Calculated properties

At the ωB97M-V//ωB97X-D3(BJ) level, the gas-phase dissociative ionization e⁻ + HfMe(NMe2)2 → HfMe(NMe2) + NMe2⁺ (rearranged) + 2 e⁻ (remark: not checked against measurements; the spin-orbit correction may lower a closed shell slightly too much) shows a reaction threshold energy from thermochemistry at 0 K of 9.54 eV.
According to HISS, a C–vacancy defect pair (C_N–V_N) in β-Si3N4 (on N bonded to 3 Si at 1.74 Å on average and N bonded to 3 Si at 1.74 Å on average, magnetization 0 μB per cell at charge -2 and 1 μB per cell at charge -3) (remark: the pair isn't bound at some charges; such values missed their lab check) has a full width at half maximum of the emission band at 0 K for hole capture at charge -3 of 0.63 eV.
According to rev-vdW-DF2, a parallel bilayer of Sb2Te3 in AbCaB AbCaB stacking (bottom-up stacking notation, uppercase anions) (remark: not checked against measurements; sensitive to the choice of valence shells) has an energy relative to AbCaB CaBcA stacking of 49.84 meV per unit cell and a vertical distance between the nearest atomic planes of adjacent layers of 3.059 Å.
At the rev-vdW-DF2 level, the saddle point for H diffusing into ferromagnetic Co(0001) (the least strongly bound of 14.7 H/nm² adsorbed atoms (7 per cell), the others staying on the surface, on the path between its preferred site in the top 2.15 Å and its preferred site 2.15 to 4.3 Å below the surface) shows a max. host atom displacement (combined effect of all H in the cell) of 0.27 Å and an energy cost of the host-lattice distortion caused by all H atoms in the cell together of 0.42 eV.
According to r2SCAN+rVV10, a Si dangling bond (backed by two Si and one Ge, a model of the Pb1 centre) near the interface of SiO2 on Si0.75Ge0.25(001) strained to Si (1.0 Å into the Si0.75Ge0.25 from interface 1, total charge 0, reaction: Si-H + HCl → Si-Cl + H2) (remark: one path at one site in one model; not checked against measurements) has an energy of the reaction's starting structure, taking the isolated uncharged passivated site plus HCl in vacuum as zero of 0.34 eV, a relative energy of the transition structure (zero: neutral passivated defect alone + gaseous HCl) of 1.45 eV, a final-state energy relative to the isolated neutral passivated site and gas-phase HCl of 0.53 eV and a reaction energy from isolated reactants to isolated products of -0.13 eV.
At the PBEsol on r2SCAN geometries level, amorphous NbN with one Nb atom replaced by Li (sample mean, one value per site) (remark: not checked against measurements; a learned potential made the glass; some hops end in hardly any well; only 2 sites gave a value; sites were chosen for an easy hop of the host's atom) shows an activation barrier for a jump into an adjacent vacant Nb site of 0.41 eV and a vacancy-hop activation energy relative to Nb self-diffusion (migration barrier difference minus binding energy) of -1.91 eV.
At the binary-encounter-Bethe (BEB) theory on G0W0 levels//ωB97X-D3(BJ) level, gaseous VCl2 (name: vanadium dichloride) (remark: not checked against measurements) shows a total electron impact ionisation cross-section at 70 eV of 10.6 Å², a total electron impact ionisation cross-section at 100 eV of 10.3 Å², a total electron impact ionisation cross-section at 200 eV of 8.17 Å², a total electron impact ionisation cross-section at 500 eV of 4.83 Å² and a total electron impact ionisation cross-section at 1000 eV of 2.94 Å².
According to harmonic transition-state theory on optB88-vdW//rev-vdW-DF2, the formation of Mo(acac)* and acac* from Mo(acac)2* on Mo(111) (acac: acetylacetonate) (remark: the same calculation in rev-vdW-DF2 missed its lab check on barriers; an earlier saddle may be higher) has a log₁₀ of the forward rate constant k_f (s⁻¹) at 200 °C of 10.8, a log₁₀ of the forward rate constant k_f (s⁻¹) at 300 °C of 11.2, a log₁₀ of the forward rate constant k_f (s⁻¹) at 400 °C of 11.4 and a 300 °C reverse rate constant per site at unit coverages, log10(k/s⁻¹) of 9.6.
At the HSE06 level, a substitutional Ir impurity at the Zr site (Ir_Zr) in baddeleyite (ZrO2) (charge +2, spin 3/2, about C1 symmetry, nucleus: Zr with 7 O at 2.03 to 2.42 Å, 3.4 Å from the atom with the most spin) (remark: hardly checked against measurements for such a metal; the isotropic part is numerically unsure by about 3 MHz; the isotropic part lacks core polarization) shows an isotropic component of the ⁹¹Zr hyperfine tensor of -4.47 MHz.
At the r²SCAN level, H interstitial in an amorphous In-Sb mixed oxide (In:Sb = 5:1 by moles of metal) (q = +1, O–H group with O–In = 2.09, 2.24 Å and H···O = 1.62 Å to the next O) (remark: a learned potential made the glass; this method's wavenumbers just missed their lab check) shows a harmonic O-H stretching frequency of 2916 1/cm, a d_O-H of 1.005 Å and a Bader atomic charge of H of 0.61 e.
According to PBEsol, Sc-doped m-HfO2 (P21/c), 6.25 cat% Sc, with 1.56% compensating O vacancies (epitaxial constraint: polar phase (111), biaxial strain 0%, orientation of lowest energy for this phase, 1 SQS, Hf30Sc2O63) (remark: not checked against measurements; the monoclinic phase is strongly distorted) has a theoretical energy gap (counting any defect levels) of 3.79 eV.
According to PBE0-D3(BJ)//ωB97X-D3(BJ), the gas-phase dissociative ionization e⁻ + BMe2(NC4H8) → BMe2⁺ + NC4H8 + 2 e⁻ (ligand: pyrrolidino) (remark: not checked against measurements) has a reaction threshold energy from thermochemistry at 0 K of 11.19 eV.
At the HSE06 level, a substitutional Pt impurity at the In site (Pt_In) in ordered In0.125Al0.875N (Cm, #8) (chemically ordered alloy) shows a zero-phonon line energy E_ZPL for capture of a hole by the defect with charge -1 of 2.74 eV, a Franck–Condon relaxation energy on hole trapping by the -1 charge state of 0.71 eV, a ⟨ħω⟩ (h⁺ capture, initial q = -1) of 59 meV, a lower limit of the Huang-Rhys parameter for hole capture at q = -1 of 12.2, a classical barrier for nonradiative hole capture in charge state -1 of 1.44 eV and a luminescence peak if a centre of charge -1 captures a hole radiatively of 2.03 eV.
At the HSE06 level, a Ga–S defect pair (Ga_Si–S_O) in alpha-quartz SiO2 (most stable geometry for each charge state) (remark: the supercell may bias an open shell's anisotropy; not checked against measurements) shows a lowest principal value of the force dipole tensor at defect charge q = 0 (positive when it dilates the crystal) of 1.1 eV, an intermediate principal elastic dipole component, charge 0 (sign convention: positive = expansive) of 3.7 eV and an elastic dipole tensor, max. principal value (q = 0, > 0 for expansion) of 8.9 eV.
According to BEEF-vdW on rev-vdW-DF2 geometries, an ordered monolayer of the alcohol C10H5F17O (R-OH → RO* + ½ H2, R = 1H,1H,2H,2H-perfluorodecyl) on bare Rh(111) (2.68 molecules per nm², 1 per cell) (remark: not checked against measurements) has a grafting energy per molecule from the vapour onto the ungrafted surface (favourable when negative) of -0.86 eV and a surface work function prior to functionalisation of 5.36 eV.
According to RPBE on rescaled PBEsol geometries, a suspended (110)-oriented film, 0.73 nm in thickness, of Ni (Fm-3m, #225) (6-atomic-layer film with current flowing along [1-10] at 300 K) (remark: not checked against measurements) has a ballistic conductance normalised to width of 15.1 G₀/nm, an area-normalized ballistic conductance of 1.56 ×10¹⁵ S/m², a conductance per unit cross section relative to bulk in the ballistic limit of 0.892, a CRTA conductivity divided by the bulk value at identical τ of 0.907 and a percentage of ballistic conductance carried by majority-spin electrons of 33 %.
According to DD-r2SCAN, a B–O defect pair (B_Si–O_N) in sinoite (Si2N2O) (most stable geometry for each charge state) (remark: not checked against measurements) has a lowest principal value of the force dipole tensor at defect charge q = 0 (positive when it dilates the crystal) of -14.1 eV, an intermediate principal elastic dipole component, charge 0 (sign convention: positive = expansive) of -6.9 eV and an elastic dipole tensor, max. principal value (q = 0, > 0 for expansion) of 2.4 eV.
At the HSE06 level, Y on Al's site next to a vacancy of Al in wurtzite AlN (P63mc) (charge 0, spin 3/2, about Cs symmetry, nucleus: Al with 4 N at 1.82 to 1.89 Å, 3.19 Å from the atom with the most spin, mean of 2 alike) (remark: the isotropic part lacks core polarization) shows a principal ²⁷Al hyperfine coupling of smallest magnitude of -8.18 MHz, a principal ²⁷Al hyperfine coupling of second-largest magnitude of -9.12 MHz and a largest-magnitude principal value of the ²⁷Al hyperfine tensor of -9.53 MHz.
According to r2SCAN molecular dynamics, the recoil ejection of TiO from the surface of clean TiN(100) surface after addition of 8.4 O/nm² (TiO (bridging ligands included) given a 13.85 eV kick normal to and out of the surface, 5 Ti-N and 1 O-Ti bonds to the surface, Ti lying 1.80 Å below the top atom, 0.71 nm² lateral cell, 0 K, one MD run) has a kinetic energy of the TiO centre-of-mass motion normal to the surface after 83.65 fs of 2.79 eV, a kinetic energy of the TiO centre-of-mass motion normal to the surface after 104.53 fs of 1.91 eV, a kinetic energy of the TiO centre-of-mass motion normal to the surface after 124.18 fs of 1.39 eV, a kinetic energy of the TiO centre-of-mass motion normal to the surface after 152.25 fs of 0.95 eV and a kinetic energy of the TiO centre-of-mass motion normal to the surface after 183.1 fs of 0.80 eV.
According to r²SCAN, an O atom (bonded to 2 In and 2 Zn; 3.30 Å from the defect) at an O vacancy holding two H (charge 0; as two H on metals; the missing O was bonded to 4 Zn; nearest metals Zn at 1.9 Å, Zn at 1.9 Å, Zn at 2.3 Å, Zn at 2.4 Å and Zn at 3.1 Å) in a-In-Zn-O (cation ratio In:Zn = 1:5) (remark: not checked against measurements; a learned potential made the glass; with the core hole its sign may differ) has an O 1s BE shift (initial state only) vs. mean O BE of the defect-free film of 0.24 eV and an initial-state O 1s core-level binding energy shift relative to the same atom in the defect-free structure of -0.04 eV.
At the rev-vdW-DF2 level, the reaction of adsorbed SiF with adsorbed H to form adsorbed HF and adsorbed Si on platinum (111) shows a F–Si distance in the transition state, breaking bond of 2.02 Å, a F-H separation at the saddle point for the nascent bond of 1.11 Å, a magnitude of the TS imaginary frequency with the slab atoms held fixed of 462 1/cm, a total net Bader charge of the adsorbed species in the TS geometry of 1.23 e and a zero-point energy contribution to the forward activation barrier of -0.04 eV.
According to r2SCAN-D4/SMD//B3LYP-D4, the aqueous reaction Si(OH)2(CH3)(OSiH3) + NH2OH → CH4 + Si(OH)2(ONH2)(OSiH3) (undissociated molecules at 1 mol/L in pure water, no explicit solvent) (remark: checked against only a few measurements) has a free-energy change ΔG from reactants to products at 25 °C of -90.6 kJ mol⁻¹.
According to r²SCAN, an O atom (bonded to 2 In and 2 Zn; to 1 In and 3 Zn without the defect; 2.56 Å from the defect) at an O vacancy holding two H (charge 0; as two H on metals; the missing O was bonded to 1 In and 2 Zn; nearest metals Zn at 1.9 Å, In at 2.1 Å, Zn at 2.1 Å, Zn at 2.8 Å and Zn at 3.0 Å) in amorphous oxide with a metal composition of In:Ga:Zn = 5:1:6 (remark: such values missed their lab check; a learned potential made the glass; includes a lasting rearrangement of the glass; the sign means little, as η is near 1) has a C_Q(¹⁷O) of -1.48 MHz and an asymmetry parameter of the nuclear quadrupole interaction of 0.96.
According to r²SCAN, an O atom (bonded to 1 Ga and 3 Zn; 2.91 Å from the defect) at interstitial H (charge +1; as a hydroxyl; nearest metals Zn at 2.5 Å, Zn at 2.6 Å, Zn at 2.6 Å, Zn at 2.7 Å and Zn at 2.7 Å) in a-Ga-Zn-O (cation ratio Ga:Zn = 1:5) (remark: not checked against measurements; a learned potential made the glass; includes a lasting rearrangement of the glass; without the cell's charged background, about 0.2 eV higher per unit of positive charge; with the core hole its sign may differ) has an O 1s BE shift (initial state only) vs. mean O BE of the defect-free film of -0.23 eV and an initial-state O 1s core-level binding energy shift relative to the same atom in the defect-free structure of -0.10 eV.
According to r²SCAN, zinc blende AlN co-doped with 8.33% Sr and 8.33% Hf on the cation sites (zero external stress, random alloy modelled by one Al40Sr4Hf4N48 SQS) (remark: not checked against measurements) has a relative energy (wurtzite phase = 0) of 51.8 meV per formula unit.
According to ωB97M-V/SMD//B3LYP-D4, In–P bond cleavage in In(OH)2(H2O)-PH2 (a cluster model of InP) by HF in aqueous solution (6 extra explicit H2O, [etchant] = 1 M, incoming ligand coordinates to the metal first) (remark: this method missed its lab check; includes the metal's uptake of water; the metal may hold too few waters) has an E_el(reactant complex) − E_el(separated reactants) of -117.3 kJ mol⁻¹, a ΔE_elec(TS1), H transfer, referenced to separated reactants of -33.9 kJ mol⁻¹, an electronic energy of the first intermediate relative to the separated reactants (with the bond whole and no new group other than water on the metal) of -84.8 kJ/mol, an electronic energy of the second transition state relative to the separated reactants (In-F forms and In-O breaks) of -57.8 kJ/mol, an electronic energy of the second reaction intermediate referenced to the free reactants (before bond cleavage, metal bearing a new non-water ligand) of -92.2 kJ mol⁻¹ and a ΔE_elec of the product complex vs. separated reactants of -88.1 kJ mol⁻¹.
At the r²SCAN level, a B–F defect pair (B_Ga–F_i) in wurtzite GaN (charge 0, C1 but nearly Cs symmetry, local vibrational mode: the 2nd highest of 7) shows a change in harmonic wavenumber when the defect's boron-11 atom is replaced by boron-10 of 2.9 1/cm.
At the PBEsol on r2SCAN geometries level, interstitial Ge in amorphous Cu50Zr50 (largest-void insertion with ionic relaxation, mean of the per-site values) (remark: not checked against measurements; a learned potential made the glass) shows a solution energy with bulk germanium as the reference state of -1.02 eV.
At the RPBE//rev-vdW-DF2 level, the reaction Co(CH3CH(CH3)NCHCNCH(CH3)CH3)* → Co* + CH3CH(CH3)NCHCNCH(CH3)CH3* on Co/Si-terminated CoSi2(110) (remark: this method puts whole depositions too far uphill) shows a Δ_rE for separately adsorbed species of -0.58 eV.
According to LAK on r2SCAN geometries, an O atom (bonded to 1 In and 2 Ga; 3.47 Å from the defect) at an O vacancy (charge +2; the missing O was bonded to 1 In and 2 Ga; nearest metals In at 2.2 Å, Ga at 2.4 Å, Ga at 3.2 Å, In at 3.7 Å and Ga at 3.8 Å) in amorphous oxide with a metal composition of In:Ga:Zn = 3:2:1 (remark: such values missed their lab check; a learned potential made the glass) has a C_Q(¹⁷O) of 4.87 MHz.
At the LAK on r2SCAN geometries level, an In atom (bonded to 5 O and 1 H; to 5 O without the defect; 2.08 Å from the defect) at an O vacancy holding one H (charge -1; as H on metal; the missing O was bonded to 3 In and 1 Zn; nearest metals In at 2.0 Å, In at 2.0 Å, Zn at 2.3 Å, In at 2.7 Å and Zn at 3.2 Å) in amorphous In-Ga-Zn oxide (In:Ga:Zn = 4:2:3) (remark: such values missed their lab check, which had only other elements; a learned potential made the glass; it may ionize in a larger cell; metals trap two of the electrons, and in HSE06 such forms are almost never as stable as charge +1) shows a ¹¹⁵In C_Q of 193 MHz.
According to RPBE//rev-vdW-DF2, AlH(N(CH3)2)2/Al-terminated NiAl(100) (remark: the same calculation in rev-vdW-DF2 missed its lab check) has a chemisorption or physisorption energy (negative if bound) of -1.95 eV and a formation energy ΔE_f with respect to solid aluminum and gaseous CH4, NH3 and H2 of 2.61 eV.